reaction Ir(EtCp)(cod)* → Ir(cod)* + (EtCp)* on Al/Ir-terminated IrAl(110), cod: 1,5-cyclooctadiene by RPBE//rev-vdW-DF2 (remark: the saddle is mainly another motion than the bond's breaking; the reactant is unbound in this method, so this means little) -> forward activation barrier from the adsorbed reactant 1.48 eV
bond scission in MoO2* yielding MoO* + O* on hexagonal MoSi2(10-11) terminated by Si atoms by optB88-vdW//rev-vdW-DF2 (remark: the same calculation in rev-vdW-DF2 missed its lab check) -> forward activation barrier from the adsorbed reactant 0.88 eV
the reaction CH3N* → CH2N* + H* on Al-terminated γ-TiAl(110) by optB88-vdW//rev-vdW-DF2 (remark: the same calculation in rev-vdW-DF2 missed its lab check) -> forward activation barrier from the adsorbed reactant 0.97 eV
reaction CH2CCH2(a) → CH2CCH(a) + H(a) on RhSi(011) in the MnP structure with Si termination (axes b < a < c) by RPBE//rev-vdW-DF2 -> forward activation barrier from the adsorbed reactant 1.19 eV, apparent activation energy relative to the gas-phase reactant 0.26 eV
MoF6* → MoF5* + F* on Mo(110) precovered with 10.7 Si/nm², lateral cell area: 1.12 nm² by RPBE//rev-vdW-DF2 (remark: the surface itself rearranges; only an estimate, as no saddle converged; further bonds break past the saddle; the top lies below the separated reactants or products) -> forward activation barrier from the adsorbed reactant -0.06 eV, apparent activation energy relative to the gas-phase reactant -1.31 eV
the reaction CH3NH* → CH3N* + H* on Si-terminated C49-TiSi2(021) (axes a < c < b) by rev-vdW-DF2 (remark: this method missed its lab check) -> forward activation barrier from the adsorbed reactant 1.10 eV
CH3CH2CH3* → CH3CH2CH2* + H* on Ir(211) by r2SCAN+rVV10//rev-vdW-DF2 (remark: the same calculation in rev-vdW-DF2 missed its lab check) -> forward activation barrier from the adsorbed reactant 0.24 eV, apparent activation energy relative to the gas-phase reactant -0.47 eV
cyclo[C(CHCH3)CHCHCHCH]* → cyclo[C(CHCH2)CHCHCHCH]* + H* on Rh(211) by RPBE//rev-vdW-DF2 -> forward activation barrier from the adsorbed reactant 0.44 eV, apparent activation energy relative to the gas-phase reactant -1.33 eV
reaction AlH(hfac)* → Al(hfac)* + H* on Al-terminated θ-CuAl2(001), hfac: hexafluoroacetylacetonate by optB88-vdW//rev-vdW-DF2 (remark: the same calculation in rev-vdW-DF2 missed its lab check; the saddle has no imaginary mode on a rigid slab) -> forward activation barrier from the adsorbed reactant 1.03 eV
CH3O* -> HCHO* + H* on PtSi(011) with Si termination, in the b < a < c setting by rev-vdW-DF2 (remark: this method missed its lab check) -> forward activation barrier from the adsorbed reactant 1.36 eV
reaction CH3I* → CH3* + I* on Ru/Si-terminated CsCl-type RuSi(110) by r2SCAN+rVV10//rev-vdW-DF2 (remark: the same calculation in rev-vdW-DF2 missed its lab check) -> forward activation barrier from the adsorbed reactant 0.96 eV, apparent activation energy relative to the gas-phase reactant 0.01 eV
SiF2N(CH3)2* → N(CH3)2* + SiF2* on Si-terminated IrSi(011) (b < a < c) by RPBE//rev-vdW-DF2 -> forward activation barrier from the adsorbed reactant 0.49 eV
hydrogen loss from adsorbed CH3 (CH3* → CH2* + H*) on the Ni/Si-terminated NiSi(010) slab with bulk axes b < a < c by rev-vdW-DF2 (remark: this method missed its lab check) -> forward activation barrier from the adsorbed reactant 1.44 eV
surface reaction AlH(CH2CHCH2)_ads → Al(CH2CHCH2)_ads + H_ads on CoAl(110), Al/Co termination by r2SCAN+rVV10//rev-vdW-DF2 (remark: the same calculation in rev-vdW-DF2 missed its lab check; the slab's lower magnetic state isn't used) -> forward activation barrier from the adsorbed reactant 0.05 eV
reaction AlH2(Cp)* → AlH(Cp)* + H* on Al-terminated Al3Ti(110) by optB88-vdW//rev-vdW-DF2 (remark: the same calculation in rev-vdW-DF2 missed its lab check) -> forward activation barrier from the adsorbed reactant 0.51 eV, apparent activation energy relative to the gas-phase reactant -1.68 eV
CH3CHC(O)CHCCHCHCH* → CH3CHC(O)CHCCHCHC* + H* on Ru(0001) by RPBE//rev-vdW-DF2 -> forward activation barrier from the adsorbed reactant 0.29 eV